Computed values

r2SCAN run on La4Cu2N (I4/mmm) finished: unscreened plasma energy of free electrons = 3.13 eV, least unscreened plasma energy over polarisations = 1.79 eV, lowest plasmon = 11.15 eV, sunlight absorbed by an opaque piece = 47 %, daylight through a 10 nm film = 30 %, width of hyperbolic range = 0.00 eV
r2SCAN run on orthorhombic Mo-Ir-Pd compound Mo2IrPd (Pmm2, #25) finished: unscreened plasma energy of free electrons = 5.49 eV, least unscreened plasma energy over polarisations = 4.49 eV, lowest plasmon = 10.80 eV, sunlight absorbed by an opaque piece = 36 %, daylight through a 10 nm film = 12 %, width of hyperbolic range = 0.00 eV
r2SCAN run on orthorhombic Mg-In-Ga compound MgIn8Ga2 (Cmmm, #65) finished: unscreened plasma energy of free electrons = 7.37 eV, least unscreened plasma energy over polarisations = 7.01 eV, lowest plasmon = 11.47 eV, plasmonic quality −ε1/ε2 at 633 nm = 2.4, sunlight absorbed by an opaque piece = 11 %, daylight through a 10 nm film = 14 %
r2SCAN run on tetragonal Mg-Pt-Ga compound Mg4Pt5Ga (P4/mmm, #123) finished: unscreened plasma energy of free electrons = 6.05 eV, least unscreened plasma energy over polarisations = 5.88 eV, lowest plasmon = 15.70 eV, plasmonic quality −ε1/ε2 at 633 nm = 0.50, sunlight absorbed by an opaque piece = 33 %, daylight through a 10 nm film = 29 %
r2SCAN run on monoclinic Ti-Nb-Mo compound TiNb3Mo (Cm, #8) finished: unscreened plasma energy of free electrons = 5.14 eV, least unscreened plasma energy over polarisations = 4.70 eV, lowest plasmon = 10.62 eV, plasmonic quality −ε1/ε2 at 633 nm = 0.22, sunlight absorbed by an opaque piece = 32 %, daylight through a 10 nm film = 20 %
r2SCAN run on tetragonal Pd-Cu-Al compound PdCu4Al5 (P4/mmm, #123) finished: unscreened plasma energy of free electrons = 6.28 eV, least unscreened plasma energy over polarisations = 4.91 eV, lowest plasmon = 16.73 eV, plasmonic quality −ε1/ε2 at 633 nm = 0.43, sunlight absorbed by an opaque piece = 28 %, daylight through a 10 nm film = 15 %
r2SCAN run on tetragonal In-Sn-Bi compound In9Sn2Bi (P4/mmm, #123) finished: unscreened plasma energy of free electrons = 8.24 eV, least unscreened plasma energy over polarisations = 8.07 eV, lowest plasmon = 11.34 eV, plasmonic quality −ε1/ε2 at 633 nm = 1.4, sunlight absorbed by an opaque piece = 13 %, daylight through a 10 nm film = 14 %
r2SCAN run on rhombohedral La-Ir compound La4Ir3 (R-3m, #166) finished: unscreened plasma energy of free electrons = 3.43 eV, least unscreened plasma energy over polarisations = 3.04 eV, lowest plasmon = 11.26 eV, sunlight absorbed by an opaque piece = 46 %, daylight through a 10 nm film = 25 %, width of hyperbolic range = 0.00 eV
r2SCAN run on NiPd3Sb2 (Cmc21) finished: unscreened plasma energy of free electrons = 3.27 eV, least unscreened plasma energy over polarisations = 3.17 eV, lowest plasmon = 16.69 eV, plasmonic quality −ε1/ε2 at 633 nm = 0.27, sunlight absorbed by an opaque piece = 39 %, daylight through a 10 nm film = 25 %
r2SCAN run on hexagonal Mg-Ni-Pd-In compound Mg3NiPd2In3 (P-62m, #189) finished: unscreened plasma energy of free electrons = 5.61 eV, least unscreened plasma energy over polarisations = 5.25 eV, lowest plasmon = 12.19 eV, plasmonic quality −ε1/ε2 at 633 nm = 0.87, sunlight absorbed by an opaque piece = 29 %, daylight through a 10 nm film = 30 %
r2SCAN run on CaGaSn2 (I4/mmm) finished: unscreened plasma energy of free electrons = 7.01 eV, least unscreened plasma energy over polarisations = 6.36 eV, lowest plasmon = 13.13 eV, plasmonic quality −ε1/ε2 at 633 nm = 0.40, sunlight absorbed by an opaque piece = 25 %, daylight through a 10 nm film = 12 %
r2SCAN run on orthorhombic Mg-Zn-Ga compound Mg3Zn2Ga2 (Immm, #71) finished: unscreened plasma energy of free electrons = 7.16 eV, least unscreened plasma energy over polarisations = 5.11 eV, lowest plasmon = 12.70 eV, plasmonic quality −ε1/ε2 at 633 nm = 0.05, sunlight absorbed by an opaque piece = 26 %, daylight through a 10 nm film = 8 %
r2SCAN run on VMnB4 (P6/mmm) finished: unscreened plasma energy of free electrons = 4.38 eV, plasmonic quality −ε1/ε2 at 633 nm = 0.02, sunlight absorbed by an opaque piece = 42 %, daylight through a 10 nm film = 24 %, width of hyperbolic range = 0.00 eV, mean interband ε2 from 800 to 2500 nm = 38
r2SCAN run on monoclinic Sr-Cu-In compound Sr2CuIn3 (Cm, #8) finished: unscreened plasma energy of free electrons = 3.46 eV, least unscreened plasma energy over polarisations = 2.79 eV, lowest plasmon = 10.92 eV, plasmonic quality −ε1/ε2 at 633 nm = 0.10, sunlight absorbed by an opaque piece = 42 %, daylight through a 10 nm film = 24 %
r2SCAN run on rhombohedral La-Ni-Rh compound LaNiRh2 (R-3m, #166) finished: unscreened plasma energy of free electrons = 3.03 eV, least unscreened plasma energy over polarisations = 2.56 eV, lowest plasmon = 10.11 eV, plasmonic quality −ε1/ε2 at 633 nm = 0.33, sunlight absorbed by an opaque piece = 35 %, daylight through a 10 nm film = 19 %
r2SCAN run on tetragonal Mn-Ni-Al compound Mn3NiAl4 (P4/mmm, #123) finished: unscreened plasma energy of free electrons = 4.16 eV, least unscreened plasma energy over polarisations = 3.76 eV, lowest plasmon = 17.78 eV, plasmonic quality −ε1/ε2 at 633 nm = 0.11, sunlight absorbed by an opaque piece = 43 %, daylight through a 10 nm film = 28 %
r2SCAN run on tetragonal Sr-Co-Al compound SrCo2Al9 (I41/amd, #141) finished: unscreened plasma energy of free electrons = 2.28 eV, least unscreened plasma energy over polarisations = 1.68 eV, lowest plasmon = 15.69 eV, sunlight absorbed by an opaque piece = 40 %, daylight through a 10 nm film = 17 %, width of hyperbolic range = 0.00 eV
r2SCAN run on LaCuPb (P63/mmc) finished: unscreened plasma energy of free electrons = 2.01 eV, least unscreened plasma energy over polarisations = 1.40 eV, lowest plasmon = 11.40 eV, sunlight absorbed by an opaque piece = 49 %, daylight through a 10 nm film = 31 %, width of hyperbolic range = 0.00 eV
r2SCAN run on orthorhombic Ba-Ag-Au compound Ba4Ag3Au (Pmm2, #25) finished: unscreened plasma energy of free electrons = 3.58 eV, least unscreened plasma energy over polarisations = 2.71 eV, lowest plasmon = 7.41 eV, plasmonic quality −ε1/ε2 at 633 nm = 0.51, sunlight absorbed by an opaque piece = 44 %, daylight through a 10 nm film = 48 %
r2SCAN run on Ca2Au3Sn2 (R-3m) finished: unscreened plasma energy of free electrons = 3.72 eV, least unscreened plasma energy over polarisations = 3.03 eV, lowest plasmon = 11.67 eV, plasmonic quality −ε1/ε2 at 633 nm = 0.12, sunlight absorbed by an opaque piece = 39 %, daylight through a 10 nm film = 22 %
r2SCAN run on Y2TiRuSi2 (P-4m2) finished: unscreened plasma energy of free electrons = 3.15 eV, least unscreened plasma energy over polarisations = 2.42 eV, lowest plasmon = 16.21 eV, plasmonic quality −ε1/ε2 at 633 nm = 0.07, sunlight absorbed by an opaque piece = 48 %, daylight through a 10 nm film = 33 %
r2SCAN run on Zr2IrZn (P21/m) finished: unscreened plasma energy of free electrons = 2.86 eV, least unscreened plasma energy over polarisations = 2.37 eV, lowest plasmon = 16.08 eV, plasmonic quality −ε1/ε2 at 633 nm = 0.02, sunlight absorbed by an opaque piece = 45 %, daylight through a 10 nm film = 26 %
r2SCAN run on orthorhombic Sc-Pt-Zn compound Sc3Pt4Zn4 (Immm, #71) finished: unscreened plasma energy of free electrons = 3.95 eV, least unscreened plasma energy over polarisations = 3.25 eV, lowest plasmon = 11.38 eV, plasmonic quality −ε1/ε2 at 633 nm = 0.41, sunlight absorbed by an opaque piece = 36 %, daylight through a 10 nm film = 25 %
r2SCAN run on La3Rh2Ge4 (C2/m) finished: unscreened plasma energy of free electrons = 2.92 eV, least unscreened plasma energy over polarisations = 2.05 eV, lowest plasmon = 13.57 eV, sunlight absorbed by an opaque piece = 48 %, daylight through a 10 nm film = 30 %, width of hyperbolic range = 0.00 eV